Calculated properties

[DFT (PBEsol)] t-ZrO2:Ba (P42/nmc) with 3.12% Ba on the cation sublattice and 1.56% charge-compensating V_O on the O sublattice, in-plane lattice fixed to the polar phase's (111) plane at +2% biaxial strain, most stable orientation of this phase, one Zr31BaO63 special quasirandom structure (remark: the same calculation in r2SCAN+rVV10 missed its lab check; the tetragonal cell is distorted, and is tetragonal only on average): relative energy (polar Pca2_1 film = 0) = 6.5 meV per formula unit
[HSE06 on r²SCAN geometries] amorphous In-Ga-Zn oxide (In:Ga:Zn = 1:2:1), Zn atom (bonded to 4 O; 3.06 Å from the defect) at an O vacancy (charge 0; the missing O was bonded to 3 In and 1 Ga; nearest metals In at 1.3 Å, Ga at 2.0 Å, In at 2.4 Å, In at 2.5 Å and Zn at 3.1 Å) (remark: such values missed their lab check; a learned potential made the glass; the sign means little, as η is near 1): QCC C_Q for Zn-67 = 18.9 MHz
[r²SCAN+rVV10//rev-vdW-DF2] reaction MoO2(acac)2(g) + 4 HCHO(g) → Mo(s) + 2 C2H2(g) + 10 CO(g) + 9 H2(g), acac: acetylacetonate (remark: this method missed its lab check, putting depositions too far uphill): electronic reaction energy ΔEr = 18.31 eV, reaction free energy at 200 °C with each gas at 1 bar = 5.29 eV, reaction free energy at 300 °C with each gas at 1 bar = 3.06 eV, reaction free energy at 400 °C with each gas at 1 bar = 0.81 eV
[HSE06 on r²SCAN+rVV10 geometries] single-layer MoS2 stacked on polar single-layer CuBiP2S6, 2×2 overlayer on a 1×1 polar substrate strained to fit, Cu side up, substrate P↑ (toward MoS2) (remark: not checked against measurements): valence band maximum relative to the vacuum above (at Γ in the supercell's folded zone) = -6.281 eV, fraction of the VBM probability density in layer 1 from the bottom = 12 %, fraction of the VBM probability density in layer 2 from the bottom = 88 %, conduction band minimum relative to the vacuum above (at K in the supercell's folded zone) = -4.212 eV, wavefunction weight on layer 1 from the bottom at the conduction band edge Ec = 0.00 %, wavefunction weight on layer 2 from the bottom at the conduction band edge Ec = 100 %
[r2SCAN meta-GGA] low-density non-crystalline InGaZnO4 (mass density 5.24 g/cm³), O atom (neighbours Ga at 1.82 Å (which has 3 O), Zn at 1.92 Å (4 O), Ga at 1.95 Å (5 O); 2.71 Å from the defect) at interstitial H (charge -1; as H on metal; nearest metals Ga at 1.6 Å, Zn at 1.8 Å, Ga at 3.0 Å, Zn at 3.2 Å and Ga at 3.3 Å) (remark: not checked against measurements; a learned potential made the glass; usually not the lowest form at this charge; without the cell's charged background, about 0.2 eV higher per unit of positive charge; with the core hole its sign may differ): O 1s XPS binding energy shift (initial-state approximation) referenced to the mean of all O sites in the defect-free film = -0.27 eV, initial-state contribution to the O 1s binding energy shift, referenced to the same atom with no defect present = -0.29 eV
[DD-PBE0] V_OH defect (one H inside an O vacancy) in a-In-Ga-Zn-O with In:Ga:Zn = 5:1:6, site-averaged (remark: a learned potential made the glass; not checked against measurements; leaves out levels buried in the valence band, so may be too shallow; some of its traps are shallow in r2SCAN, and may ionise in a larger cell): filled KS defect level referenced to the conduction-band minimum, charge -1 = -1.24 eV
[HSE06 (partly with r²SCAN force constants) + T-matrix and Boltzmann transport] 4H-carborundum, cadmium substituting for silicon, 4H phase, 1×10²⁰ cm⁻³ defects on Si h sites, charge state -2, without free-carrier scattering (remark: the same calculation in r2SCAN missed its lab check on dopants that give free carriers; the defect's scattering is probably a little low; from a small supercell, whose images affect the defect strongly): avg. phonon-defect relaxation rate 1/τ_def (f = 2 THz) = 1.3 ns⁻¹, avg. phonon-defect relaxation rate 1/τ_def (f = 3 THz) = 20 ns⁻¹, avg. phonon-defect relaxation rate 1/τ_def (f = 4 THz) = 650 ns⁻¹, avg. phonon-defect relaxation rate 1/τ_def (f = 6 THz) = 75 ns⁻¹, avg. phonon-defect relaxation rate 1/τ_def (f = 8 THz) = 71 ns⁻¹, avg. phonon-defect relaxation rate 1/τ_def (f = 12 THz) = 91 ns⁻¹
[ωB97M-V//r²SCAN+rVV10] amorphous SiO2 with a methylated surface, used as a model of SiOCH, having 2.8 Si-CH3 and 1.4 OH per square nanometer, reaction O-H* + Ru(chd)(CO)3 → O-Ru(CO)3(chd·H)* (Ru(chd)(CO)3 = tricarbonyl(1,3-cyclohexadiene)ruthenium), cell footprint 1.45 nm² (remark: r2SCAN+rVV10 missed its lab check on barriers; one patch of a glass that a learned potential made; the slab may have a lower form): activation barrier from the adsorbed state = 1.26 eV, ΔE‡ relative to the separated reactants = 0.56 eV
[r²SCAN+rVV10] CH3F on clean Ir(111), undissociated, 0.98 molecules/nm² (remark: this method missed its lab check): binding energy to the surface (negative if bound) = -0.34 eV
[ωB97M-V/SMD//B3LYP-D4] hydrolytic cleavage of the Si–H bond in SiHF2-H in liquid water, associative pathway in pure water, 3 extra explicit H2O (remark: this method missed its lab check): ΔE‡_elec(gas) contribution to ΔG‡ (25 °C) = 83.1 kJ/mol, solvation contribution to the Gibbs free energy of activation (implicit solvent, 25 °C) = -54.4 kJ/mol, ZPE contribution to ΔG‡ at 25 °C = -3.1 kJ/mol, thermal enthalpy part of the Gibbs energy barrier at 25 °C = -1.3 kJ/mol, ΔG‡ − ΔH‡ at 25 °C (entropic term, −TΔS‡) = 41.9 kJ/mol
[transition-state theory on HSE06-D3(BJ)//r²SCAN+rVV10] H-terminated Ge(110) (one H per surface Ge atom), etch step (*Ge)(*GeH)2GeH + HF(g) + HF(g) → (*Ge)(*GeH)2GeF + HF(g) + H2(g) (HF replacing H, with a second HF as the proton's relay), computational cell spanning 1.36 nm² in the surface plane (remark: r2SCAN+rVV10 missed its lab check on barriers): decadic logarithm of the barrier-crossing rate constant in s⁻¹ from the adsorbed state at 25 °C = -10.9, decadic logarithm of the barrier-crossing rate constant in s⁻¹ from the adsorbed state at 250 °C = -1.3, decadic logarithm of the barrier-crossing rate constant in s⁻¹ from the adsorbed state at 600 °C = 3.8
[r2SCAN meta-GGA] polar orthorhombic (Pca21) ZrO2 with Al on 6.25% of the cation sites and F on 3.12% of the anion sites, stress-free, one quasi-random Zr30Al2O62F2 cell (remark: not checked against measurements): bulk modulus (Voigt–Reuss–Hill average) = 188 GPa, Hill average of the shear modulus, μH = 92 GPa